Computed values

Crystal, Space group, Functional, Result
Na4LiCe3S8, R-3m, DFT-r2SCAN, Ce 5d electron count per atom (filled states) 2.0; Ce 4f electron count per atom (filled states) 1.0; DOS-weighted average of E − E_F over occupied Ce 4f states -1.25 eV; S 3p electron count per atom (filled states) 4.8; DOS-weighted average of E − E_F over occupied S 3p states -2.33 eV
AgRh₂F₁₁, I4/mcm, DFT-r2SCAN, spontaneous magnetization 0.23 T; spin polarization of the density of states at the Fermi level -100 %
La₂AuGa₁₀, I4/mmm, DFT-r2SCAN, calculated band-gap energy 0.00 eV
SrCu₂GeS₄, P3₂21, DFT-r2SCAN, calculated V(∂E_g^dir/∂V) -4.65 eV; inverse volume compressibility 64.7 GPa